DFT results

DFT-PBEsol run on Ga3Sn (Pm-3m) (remark: doubtful) finished: average DOS within approximately ±0.2 eV of the Fermi level = 0.362 states/eV per atom, ⟨v_F⟩ = 13.31 10⁵ m/s
r2SCAN+D3(BJ) run on ordered K1.5Li0.5O (Ibam, #72) finished: lowest zone-center optical phonon frequency (negative if imaginary) = 50.88 1/cm, ε_∞ (isotropic average) = 2.891, mean long-wavelength refractive index = 1.700
PET-OMat-S (machine-learned potential) run on ordered Sc0.8Ga0.2N (I4/m, #87) finished: ΔE_f = -1.55 eV per atom
DFT-PBEsol run on Y-V-Pt compound Y2VPt3 (R-3m, #166) finished: ΔE_f = -0.91 eV per atom